Calculated properties

niobium grain-boundary diffusion along the CSL Σ5 (210)[001] symmetric tilt boundary in face-centred cubic rhodium by GGA-PBEsol (remark: the same calculation in r2SCAN missed its lab check) => segregation energy from its most stable site in bulk Rh (negative if bound) -0.17 eV